Simulation summary

1. Hf2ZrNb2N5 (R3m, #160), +3.6% uniaxial strain along [11-20]: PET-OMAD-S (machine-learned potential) E(ε) − E(0) 12.21 meV per atom, uniaxial stress σ (positive in tension) 9.155 GPa
2. Na6Cl5I (Cmmm), +0.5% biaxial strain in the (001) plane: PET-MAD-S 1.6 (machine-learned potential) E(ε) − E(0) 0.230 meV per atom, mean in-plane stress σ_∥ (positive = tensile) 0.294 GPa
3. Fe3Ni2 (P4/mmm, #123), -0.75% biaxial strain in the (100) plane: PET-OMat-S (machine-learned potential) E(ε) − E(0) 1.577 meV per atom, mean in-plane stress σ_∥ (positive = tensile) -2.989 GPa
4. GaAl2PAs2 (I-4m2), +3% biaxial strain in the (001) plane, other dimensions held: PET-OMAD-S (machine-learned potential) E(ε) − E(0) 18.44 meV per atom, mean in-plane stress σ_∥ (positive = tensile) 4.217 GPa
5. SiO2 (Ama2), -1% biaxial strain in the (100) plane: Vashishta (force field) E(ε) − E(0) 0.577 meV per atom, mean in-plane stress σ_∥ (positive = tensile) -0.634 GPa
6. CoCuAl2 (R3m, #160), +3% biaxial strain in the (10-10) plane, other dimensions held: MACE-MPA-0 (machine-learned potential) E(ε) − E(0) 18.49 meV per atom, mean in-plane stress σ_∥ (positive = tensile) 6.753 GPa
7. KScO2 (R-3m, #166), +0.8% biaxial strain in the (0001) plane: DFT-PBE E(ε) − E(0) 1.261 meV per atom, mean in-plane stress σ_∥ (positive = tensile) 2.024 GPa
8. In3GaSbP3 (R3m, #160), -1.5% biaxial strain in the (0001) plane, other dimensions held: PET-OMAD-S (machine-learned potential) E(ε) − E(0) 5.260 meV per atom, mean in-plane stress σ_∥ (positive = tensile) -2.214 GPa
9. Se (P3121, #152), -1% biaxial strain in the (0001) plane: PBE+D3(BJ) E(ε) − E(0) 0.588 meV per atom, mean in-plane stress σ_∥ (positive = tensile) -0.327 GPa
10. CuAu-ordered GaAlN2 (P-4m2, #115), -1.5% uniaxial strain along [001]: PET-MAD-S 1.6+D3(BJ) (machine-learned potential) E(ε) − E(0) 1.261 meV per atom, uniaxial stress σ (positive in tension) -2.560 GPa
11. GeO2 (I-4m2, #119), +2% biaxial strain in the (100) plane, other dimensions held: PET-MAD-S 1.6 (machine-learned potential) E(ε) − E(0) 2.689 meV per atom, mean in-plane stress σ_∥ (positive = tensile) 1.156 GPa
12. GeSi3 (P-4m2, #115), +3% biaxial strain in the (100) plane: DFT (r2SCAN) E(ε) − E(0) 23.58 meV per atom, mean in-plane stress σ_∥ (positive = tensile) 5.851 GPa
13. Ti2N2O (Cmc21, #36), -4.5% uniaxial strain along [100], other dimensions held: DFT-PBE E(ε) − E(0) 17.41 meV per atom, uniaxial stress σ (positive in tension) -6.528 GPa
14. MnFe2Pt4Ni5 (P4mm), +3% uniaxial strain along [001], other dimensions held: PET-OMat-S (machine-learned potential) E(ε) − E(0) 6.783 meV per atom, uniaxial stress σ (positive in tension) 5.264 GPa
15. Cs2LiSbI6 (Fm-3m, #225), +1.5% biaxial strain in the (001) plane, other dimensions held: DFT-PBEsol E(ε) − E(0) 2.048 meV per atom, mean in-plane stress σ_∥ (positive = tensile) 0.505 GPa
16. Zn2GaIn3O8 (R-3m), +2.4% biaxial strain in the (0001) plane, other dimensions held: DFT (r2SCAN) E(ε) − E(0) 15.14 meV per atom, mean in-plane stress σ_∥ (positive = tensile) 8.021 GPa